We ran PBEsol on HSE06 geometries on a carbon-vacancy complex (V_Si–C_Si) in elemental silicon (charge +1, spin 1/2, about C3v symmetry, nucleus: Si with 4 Si at 2.35 to 2.36 Å, 5.55 Å from the atom with the most spin, mean of 3 alike) (remark: sensitive to the k-mesh) and found that its atomic spin population (Voronoi partitioning) is 0.012 electrons.

When an O atom (bonded to 2 In, 1 Ga and 1 Zn; to 1 In, 1 Ga and 1 Zn without the defect; 2.84 Å from the defect) at interstitial H (charge -1; as H on metal; nearest metals In at 1.7 Å, Ga at 3.1 Å, Ga at 3.5 Å, Zn at 3.7 Å and Ga at 3.7 Å) in low-density non-crystalline InGaZnO4 (mass density 5.24 g/cm³) is calculated with r2SCAN (remark: not checked against measurements; a learned potential made the glass; usually not the lowest form at this charge; without the cell's charged background, about 0.2 eV higher per unit of positive charge; with the core hole its sign may differ), the initial-state O 1s core-level binding energy shift relative to the O average in the defect-free film is 0.36 eV and the initial-state oxygen 1s core-electron binding energy minus that of the same atom without the defect is -0.28 eV.

When the reaction La(acac)* + F* + Sn(acac)2(g) → La(acac)2* + SnF(acac)(g) at a top La atom (originally bonded to 9 F) on LaF3 (0001) (surface unit cell of 1.33 nm²) is calculated with HSE06-D3(BJ)//r2SCAN+rVV10 (remark: not checked against measurements; a state may be metastable), the ΔE of ligand uptake is -0.25 eV.

When the reaction of [In(H2O)6]³⁺ with C3H10N2 in water to yield [In(C3H11N2)(OH)(H2O)4]³⁺ and H2O (ligand, in any protonation state: 1,3-diaminopropane) is calculated with PBE0-D3(BJ)/SMD//B3LYP-D4 with no outer waters (remark: the same calculation in ωB97M-V/SMD missed its lab check; the method's mean absolute error on like measurements is 8.8 log units), the log stability constant (log₁₀ K) at 25 °C is 16.9.

We ran ωB97M-V//r2SCAN+rVV10 on the reaction MoOCl4* + H2 → MoHOCl3* + HCl on amorphous Ta2O5 with 4.7 OH per nm², carrying the product of MoCl5 → MoCl4* + Cl* (with one of the surface's O pulled off it and onto the Mo in the product's settled form) (1.27 nm² cell) (remark: not checked against measurements; one patch of a glass that a learned potential made; the precursor's own reaction is doubtful; the reference surface relaxed to a lower form; the slab has a lower form) and found that its Ea from the adsorbed state is 1.30 eV, its ETS − E(separated reactants) is 1.18 eV, its energy change of reaction from isolated reactants to adsorbed products is 0.76 eV, its reaction energy to the fully separated products, referenced to the separated reactants is 1.03 eV and its by-product desorption energy is 0.27 eV.

When gaseous Ta(NtBu)(OH) (name: (tert-butylimido)(hydroxo)tantalum) is calculated with ωB97M-V//ωB97X-D3(BJ) (remark: spin-contaminated), the electronic energy of the triplet state with respect to the singlet state is 0.46 eV.

When a Ga atom (bonded to 4 O; 3.40 Å from the defect) at interstitial H (charge -1; as a hydroxyl; nearest metals Ga at 2.4 Å, Ga at 2.5 Å, Ga at 2.5 Å, Ga at 2.6 Å and Ga at 2.9 Å) in amorphous Ga2O3 is calculated with HSE06 on r2SCAN geometries (remark: such values missed their lab check; a learned potential made the glass; metals trap two of the electrons, and in HSE06 such forms are almost never as stable as charge +1), the C_Q(⁷¹Ga) is -20.2 MHz.

We ran RPBE-D3//r2SCAN+rVV10 on F2 adsorbed on an amorphous Al2O3 surface carrying 7.2 F per nm² (coverage 0.90 per nm², reacted: split into 2 × F (on Al), 1 F-F bond opened) (remark: not checked against measurements; one small patch, and a learned potential made the glass; the surface is metastable, as it has a lower form; other products may be lower) and found that its ΔE_ads, reactive, from the gas phase (exothermic < 0) is -2.69 eV.

When the gas-phase dissociative ionization e⁻ + RhO2 → RhO + O⁺ + 2 e⁻ is calculated with PBE0-D3(BJ)//ωB97X-D3(BJ) (remark: not checked against measurements), the thermodynamic threshold energy at 0 K is 17.75 eV.

We ran PBE0-D3(BJ) on the gas-phase reaction SnF4(thf) → SnF4 + THF (thf: tetrahydrofuran) (remark: not checked against measurements) and found that its BDE at 298 K is 92.6 kJ mol⁻¹ and its entropy of reaction at 298 K and 1 bar is 153 J/(mol K).

We ran r2SCAN+rVV10 on COS adsorbed on the clean C54 TiSi2(001) surface (undissociated, 0.64 molecules/nm²) (remark: partly dissociated, with a bond stretched by over 18%; the thin slab distorts; the surface is metastable, as it has a lower form) and found that its largest Δr(C–O) upon adsorption is 0.156 Å.

When gaseous Al(Me-amd)(C2H5)2 (10 Pa in 100 Pa of N2, Me-amd: N,N'-dimethylacetamidinate) is calculated with unimolecular rate theory on ωB97M-V//PBE0-D3(BJ) (remark: this method missed its lab check on main-group rates), the lg(k/s⁻¹) at 100 °C, total for one-step unimolecular decomposition is -16.1, the lg(k/s⁻¹) at 200 °C, total for one-step unimolecular decomposition is -10.0, the lg(k/s⁻¹) at 300 °C, total for one-step unimolecular decomposition is -5.9, the lg(k/s⁻¹) at 400 °C, total for one-step unimolecular decomposition is -3.0 and the temperature needed for one-step unimolecular decomposition at a total rate of 0.01 s⁻¹ is 445 °C.

We ran r2SCAN-D4//ωB97X-D3(BJ) on the gas-phase dissociative ionization e⁻ + CoCp(CO)(N2) → CoCp(CO)⁺ + N2 + 2 e⁻ (remark: not checked against measurements; a ground state's spin is unsure) and found that its thermodynamic threshold energy at 0 K is 8.34 eV.

We ran RPBE//r2SCAN+rVV10 on the reaction N(surface) + 3 HCl(g) → 3 Cl(surface) + NH3(g) on TiN(100), starting from the clean surface, with 2.8 N per nm² each exchanged for 3 Cl (surface unit cell of 0.71 nm²) (remark: not checked against measurements; a rebuilt layer, which a real surface needn't reach) and found that its integral reaction energy at this coverage, averaged from zero coverage is -1.93 eV and its coverage-averaged reaction energy, 1.4 nm⁻² → this coverage is -1.23 eV.

We ran r2SCAN on silver monoxide (space group P42/mmc) (r2SCAN-relaxed structure) and found that its ballistic conductance per unit area across the (001) plane is 0.511 ×10¹⁵ S/m², its ballistic conductance per unit area across the (100) plane is 0.345 ×10¹⁵ S/m², its ballistic conductance per unit area across the (110) plane is 0.359 ×10¹⁵ S/m², its ballistic conductance per unit area across the (101) plane is 0.425 ×10¹⁵ S/m² and its ballistic conductance per unit area across the (111) plane is 0.406 ×10¹⁵ S/m².

We ran LDA on oxygen-deficient Al-doped rutile TiO2 (2 Ti-site Al and 1 O vacancy in 8 f.u.) (lowest-energy configuration found, (101) film strained 50% of the way to the IrO2 lattice, space group P1, ideal rutile axes) (remark: not checked against measurements) and found that its lattice constant a is 4.532 Å, its b-axis lattice constant is 4.472 Å, its unit cell parameter c is 2.930 Å, its V_cell/Z is 29.68 Å^3 and its maximum deviation of the cell angles from 90° is 1.7 °.